First-principles data

Compound & Symmetry & Method & Result \\
\hline
C$_{34}$H$_{28}$CaN$_{2}$O$_{8}$P$_{2}$ & C2 & r2SCAN+rVV10 & field gradient Vzz (N) -8.96 ×10²¹ V/m²; field gradient's asymmetry (N) 0.27; quadrupole coupling size (N) 4.43 MHz; highest NQR line (N) 3.62 MHz \\
RhAuSn$_{4}$ & Pbam & r2SCAN meta-GGA & field gradient Vzz (Rh) -6.07 ×10²¹ V/m²; field gradient's asymmetry (Rh) 0.44 \\
CuGeSbO$_{5}$ & C2/c & r2SCAN meta-GGA & field gradient Vzz (Cu) 7.10 ×10²¹ V/m²; field gradient's asymmetry (Cu) 0.72; quadrupole coupling size (Cu) 37.7 MHz; highest NQR line (Cu) 20.5 MHz; field gradient Vzz (Ge) 4.85 ×10²¹ V/m²; field gradient's asymmetry (Ge) 0.06 \\
ScSeBr & Pmmn & r2SCAN+rVV10 & field gradient Vzz (Sc) 1.10 ×10²¹ V/m²; field gradient's asymmetry (Sc) 0.03; quadrupole coupling size (Sc) 5.85 MHz; highest NQR line (Sc) 1.25 MHz; field gradient Vzz (Se) 3.28 ×10²¹ V/m²; field gradient's asymmetry (Se) 0.39 \\